DFT results

We ran DFT-r2SCAN on LaCoRhP$_{2}$ (space group I-4m2) and found that its largest spin magnetic moment in an atom-centered sphere is 1.25 Bohr magnetons.
We ran r2SCAN+rVV10 on C6H6MnO6S (space group Pnma) and found that its largest spin magnetic moment in an atom-centered sphere is 4.19 Bohr magnetons, its splitting between spin-up and spin-down bands averaged over the top 1 eV of filled states is 0.005 eV, its average spin splitting within 1 eV above the conduction band minimum is 0.014 eV and its energy of the most stable non-altermagnetic spin configuration with respect to the most stable altermagnetic one is 0.2 meV per magnetic atom.
When Fe$_{2}$CrO$_{5}$ (space group C2/c) is calculated with r2SCAN+U, the largest spin magnetic moment in an atom-centered sphere is 3.87 Bohr magnetons and the energy of the most stable non-altermagnetic spin configuration with respect to the most stable altermagnetic one is -10 meV per magnetic atom.
We ran DFT-r2SCAN on NiRhIrPt (space group P4mm) and found that its largest spin magnetic moment in an atom-centered sphere is 0.67 Bohr magnetons.